AgScW₂O₈ (C2/c); r2SCAN + SOC; r2SCAN gap with the coupling 2.18 eV
Ca₂IrGa₃ (P6₃/mmc); r2SCAN meta-GGA; mean Bader basin volume (Ca) 13.5 Å³; mean Bader basin volume (Ir) 26.8 Å³; mean Bader basin volume (Ga) 19.8 Å³
NaLuCr₂O₈ (I4̄m2); r2SCAN meta-GGA; electron density of states mass 1.2 m_e; effective density of conduction states at 300 K 3.3e+19 per cm³; distance to the next conduction band 0.35 eV; hole mass 5.3 m_e; hole density of states mass 6.5 m_e; effective density of valence states at 300 K 4.1e+20 per cm³
In₃Al₅O₁₂ (Ia3̄d); r2SCAN meta-GGA; mean Bader basin volume (In) 11.3 Å³; mean Bader basin volume (Al) 3.4 Å³; mean Bader basin volume (O) 13.0 Å³
Co₃O₅F (Pmn2₁); HSE06 hybrid DFT; calculated least direct gap 0.59 eV
Tl₂GeOS₂ (P1̄); r2SCAN+rVV10; energy above hull 58 meV/atom; cohesive energy 3.75 eV/atom; density 6.44 g/cm³; formation energy with spin-orbit coupling -0.739 eV/atom
C₇H₈N₆O₂S (P1̄); r2SCAN+rVV10; electrons per atom (filled shells, C 2p) 2.5; band centre from the valence band top (filled shells, C 2p) -5.68 eV; electrons per atom (filled shells, H 1s) 0.6; band centre from the valence band top (filled shells, H 1s) -6.18 eV; electrons per atom (filled shells, O 2p) 4.4; band centre from the valence band top (filled shells, O 2p) -3.87 eV
NaTmGeO4 (Pnma); r2SCAN meta-GGA; electron density of states mass 0.43 m_e; effective density of conduction states at 300 K 7.1e+18 per cm³; distance to the next conduction band 1.22 eV; hole mass 3.4 m_e; hole density of states mass 6.8 m_e; effective density of valence states at 300 K 4.5e+20 per cm³